DFT results

| Compound | Symmetry | System | Theory | Gd–As nearest-neighbour bond length for charge 0 [Å] | Gadolinium displacement from the lattice site in the 0 charge state [Å] |
|---|---|---|---|---|---|
| Ga7AlAs8 | F-43m | Gd on Al's site, an ordered alloy | r2SCAN | 2.70 | 0.40 |